Simulation summary

[r2SCAN with semicore states] a-GaZnO (Ga:Zn = 1:5), Zn atom (bonded to 4 O at 1.94 to 2.01 Å), non-defective cell, melt-quench realization 3 (remark: such values missed their lab check; a learned potential made the glass): electric quadrupole interaction constant C_Q(⁶⁷Zn) = -10.3 MHz